Q: What does r2SCAN give for Ti4Ga2CN [P-3m1, No. 164]?
A: The crystal density is 5.59 g/cc, the energy relative to competing phases is 1 meV/atom, the E_coh is 5.69 eV atom⁻¹ and the Fermi-level density of states is 0.44 per eV per atom.

Task: estimate the r2SCAN result for Mn2Fe21B6 [Fm-3m, No. 225] (remark: the magnetic order is undecided).
Answer: net magnetic moment μ 1.45 μ_B/atom

Q: What does phonons at Γ and the response to a field (r2SCAN+rVV10) give for ZnBeSe2 [I-42d]?
A: The ε_static as supplied to AMSET is 8.5 and the effective polar phonon energy is 39 meV.

Task: estimate the AMSET without the carriers' screening of phonons (r2SCAN's bands fitted to HSE06's, with spin-orbit coupling) result for InGaSnO5 [P2/m, No. 10].
Answer: Fröhlich scattering fraction for electrons in the impurity-free crystal at 900 K 98 %, n-type power factor anisotropy at 900 K (AMSET, best-axis peak over worst-axis value at the same doping) 1.4, n-type PF_max at 900 K (AMSET, best axis) 2.9 μW/(cm K²), electrical conductivity at an electron concentration of 10¹⁹ cm⁻³ and 900 K (AMSET) 26 S/cm and AMSET carrier mobility at an n-type doping level of 10¹⁹ cm⁻³ and T = 900 K 16 cm² V⁻¹ s⁻¹

Task: estimate the G0W0@r2SCAN result for Sr2InAl3 [Cm].
Answer: excited-electron lifetime at 2 eV from one-shot GW 7.8 fs, inelastic mean free path (IMFP) of 2 eV electrons from G₀W₀ 3.4 nm, inelastic mean free path (IMFP) of 5 eV electrons from G₀W₀ 0.9 nm, τ_h at 2 eV (G₀W₀) 7.4 fs and inelastic scattering length of holes at 2 eV in the G0W0 approximation 3.5 nm

Task: estimate the r2SCAN result for Ba2ZnTeO6 [Fm-3m, No. 225].
Answer: highest hole effective mass in any crystal direction 2.21 m_e, splitting between the top two valence bands at the VBM 0.00 eV, minimum energy spacing between the highest and second-highest valence bands near the band edge 0.00 eV and splitting between the spin-up and spin-down valence band maxima 0.00 eV

Task: estimate the r2SCAN result for ScTiSn [I4/mmm, No. 139].
Answer: incompressibility 85 GPa

Task: estimate the r2SCAN result for LaMg2Bi2 [P-3m1, No. 164].
Answer: mean imaginary relative permittivity ε″ due to interband transitions in the 800–2500 nm range 7.0, volume-normalized absorption cross-section of a small spherical particle in water, averaged over λ = 700–1350 nm 7.09 μm² per μm³ and volume-normalized absorption cross-section of a small spherical particle in water, averaged over λ = 400–700 nm 10.4 μm² per μm³

Task: estimate the r2SCAN result for MgNiF6 [R-3, No. 148].
Answer: average volume per atom 11.0 Å³ per atom

Task: estimate the r2SCAN result for NbSi [Cmcm].
Answer: current spin polarization (I_maj − I_min)/(I_maj + I_min) 0.00 %, smallest principal plasma frequency 4.70 eV, ω_p (maximum over directions) 6.71 eV, ρλ 10.1 10⁻¹⁶ Ω m², (ρλ)_min (best transport axis) 6.5 10⁻¹⁶ Ω m² and ρλ along the worst axis 14.1 10⁻¹⁶ Ω m²

Task: estimate the r2SCAN+U+rVV10 result for a (100) slab of CaCu3Fe2Sb2O12 [Pn-3, No. 201].
Answer: surface energy σ 1.65 J/m²

Task: estimate the r2SCAN+U result for CsCrV2O7 [P2/c, No. 13].
Answer: crystal density 4.52 g/cc and energy relative to competing phases 14 meV/atom

Task: estimate the r2SCAN result for Cr3AlC2 [P-6m2] (no spin).
Answer: crystal density 5.67 g/cc, E_coh 4.81 eV atom⁻¹ and Fermi-level density of states 1.107 per eV per atom

Q: What does r2SCAN give for Mn7GaN2 [P4/mmm, No. 123] (remark: the magnetic order is undecided)?
A: The largest site-resolved magnetic moment is 4.20 μ_B, the saturation magnetic polarisation J_s is 0.92 T, the absolute spin polarisation at the Fermi level is 45 % and the ferromagnetic stabilization energy relative to the lowest competing magnetic order is -96 meV per magnetic atom.
When Mn3.5Ga0.5N (alloy, perovskite, Pm-3m) is measured, the saturation moment per atom is 0.143 μB (0 K).

Task: estimate the linear response in r2SCAN result for ScTi2N3 [P-3m1, No. 164].
Answer: electron-phonon coupling constant λ 0.58

Q: What does an optimally tuned hybrid (PBE-based) give for Ge2As2Se5 [P-3m1, No. 164]?
A: The tuned fraction of short-range exact exchange is 17.8 % and the spread of the Wannier function used for tuning is 4.49 Å².